DFT results

LAK on r²SCAN geometries predicts that an O atom (bonded to 1 Ga and 2 Zn; 3.94 Å from the defect) at interstitial H (charge -1; as a hydroxyl; nearest metals Zn at 2.5 Å, Ga at 2.7 Å, Ga at 2.8 Å, Zn at 2.8 Å and In at 2.9 Å) in a-InGaZnO4 cooled at a rate of 3 × 10¹² K/s (remark: such values missed their lab check; a learned potential made the glass; metals trap two of the electrons, and in HSE06 such forms are almost never as stable as charge +1) has a ¹⁷O quadrupole coupling C_Q (eQV_zz/h) of 4.83 MHz.